DFT results

Formula	Space group	Case	Theory	Remark	Result
CdHg2Zn2S5	Cm	-	Stillinger-Weber (force field)	-	transverse speed of sound in a polycrystal 2.158 km/s; elastic Debye temperature 254.2 K
magnesium telluride	-	(010)-oriented film, roughly 14 angstroms thick	rMGGAC	-	theoretical smallest direct gap 3.547 eV
Nb4Mn6SiGe	#164	-	LDA	doubtful: it includes the strain energy of another functional's geometry	formation energy -0.31 eV per atom
Ruddlesden-Popper Sr3Fe2O7	-	H_O defect (site 1 of 3), 1/28 substitution	PBEsol	-	density of states within about 0.4 eV of the Fermi level 0.298 states/eV per atom; net spin moment of the cell 25.36 μB; largest spin moment on one atom 2.725 μB
NbNiSn(110) surface	#216	thickness t = 6.3 Å	PBEsol	-	surface energy 1.67 J/m²
palmierite-type Ba3Nb2O8	-	Sn_Nb defect, 1/4 substitution	r2SCAN	-	lattice constant a 6.033 Å; lattice constant c 21.61 Å; mean distance from the doped site to its 4 nearest neighbours 1.950 Å; change in volume per atom 0.208 %
TiSn2PtSe8	#156	V_Sn (q = 0) defect (site 2 of 2), periodic cell with 36 atoms	B3LYP	doubtful: the moment doesn't fit the electron count, so bands are partly filled on this k-mesh	theoretical gap between filled and empty levels 0.000 eV; net spin moment of the cell 1.5 μB; largest spin moment on one atom 0.193 μB
Hf2Co12Si7	#174	Fe_Co defect (4-fold site), 1/24 substitution	r2SCAN	-	substitution energy -0.04 eV
Mg2Cd5STe6	#8	Mg_Cd (q = 0) defect (site 1 of 5), periodic cell with 28 atoms	r2SCAN	-	theoretical widest gap near the Fermi level 1.500 eV; theoretical gap between filled and empty levels 1.500 eV
RbNiC2N2Br	#139	-	PBEsol	-	theoretical widest gap near the Fermi level 0.381 eV; theoretical gap between filled and empty levels 0.381 eV
CsRbSn4Br10	#97	-	r2SCAN	-	hole mass (harmonic mean over directions) 1.710 m_e; energy of mixing from RbSn2Br5 and CsSn2Br5 in the I4/mcm structure 0.666 meV/atom
K2Sn3Te5(100) surface	#12	thickness t = 6.8 Å	BEEF-vdW	doubtful: it includes the strain energy of another functional's geometry	surface energy 0.19 J/m²
MgYCo2Cu2	#44	-	PBEsol	doubtful: the cell and its end members may not have kept one structure	energy of mixing from MgYCu4 and MgYCo4 in the F-43m structure 36.54 meV/atom
Hf4Mo3	C2/m	-	HSE06	-	density of states within about 0.4 eV of the Fermi level 0.865 states/eV per atom
Co5Ag2Cu	P3m1	Cd substituting for Ag (next to 6 Ag and 6 Co), 12.5% Cd	TM	-	density of states within about 0.4 eV of the Fermi level 0.769 states/eV per atom; spin polarisation near the Fermi level -57.39 %; net spin moment of the cell 33.41 μB; largest spin moment on one atom 1.777 μB
La4Zn4Si3Ge	#44	-	r2SCAN	-	mean distance from Ge to its 3 nearest neighbours 2.459 Å
In3Ga3STe5	-	Te_S (q = 0) defect in a sheet, periodic cell with 60 atoms	r²SCAN-L	doubtful	ionization potential 5.27 eV
CuGaGe(110) surface	#216	thickness t = 8.2 Å	HISS+SOC	-	density of states within about 0.2 eV of the Fermi level 0.220 states/eV per atom
HfPdIn	P31m	-	HSE06	-	density of states within about 0.4 eV of the Fermi level 0.320 states/eV per atom
HfTaGe(100) surface	#139	thickness t = 7.7 Å	SOGGA	-	density of states within about 0.2 eV of the Fermi level 0.998 states/eV per atom
YSc2S3(10-10) surface	#164	thickness t = 12.9 Å	PBEsol	-	density of states within about 0.2 eV of the Fermi level 0.562 states/eV per atom
CuCdGaS3	#8	O_S defect (next to 2 Cd, 1 Cu and 1 Ga), 1/18 substitution	MACE-MPA-0 (machine-learned potential)	-	substitution energy -1.09 eV
Co2NiAl3	#123	N_i (q = 0) defect, 24-atom cell, chemical potentials of the pure elements	HSE06	doubtful: it includes the strain energy of another functional's geometry	formation energy 1.78 eV
scheelite-type barium tungstate	-	Ru_W defect, 1/4 substitution	DD-RSH-CAM	-	theoretical gap between filled and empty levels 5.166 eV; net spin moment of the cell 2 μB; largest spin moment on one atom 1.091 μB
Nb16ZrV	C2/m	-	SevenNet-l3i5 (machine-learned potential)	-	volume 18.4 Å³ per atom
Re2STe3	P-1	sheet, 2 layers	r²SCAN+D3(BJ)-ATM	-	hole mass (harmonic mean over directions) 2.075 m_e
Zr3Ni4Si2	P31m	neutral Ni vacancy (12-fold site), 27-atom cell, from the pure elements	HSE06	doubtful: it includes the strain energy of another functional's geometry	formation energy 2.34 eV
RbInPo(001) surface	#63	thickness t = 5.5 Å	PBEsol	-	ionization potential 3.49 eV
SrPd4In	F-43m	-	r2SCAN	-	lattice constant a 7.673 Å
ZrIrCuAl	#216	V_Zr (q = 0) defect, 32-atom cell, chemical potentials of the pure elements	PBEsol	-	formation energy 1.14 eV
TaVSi	#62	Ga_Si defect, 1/8 substitution	HSE06	-	density of states within about 0.4 eV of the Fermi level 0.287 states/eV per atom
Ni2CuIn(100) surface	#139	thickness t = 3.8 Å	r2SCAN	-	work function 4.53 eV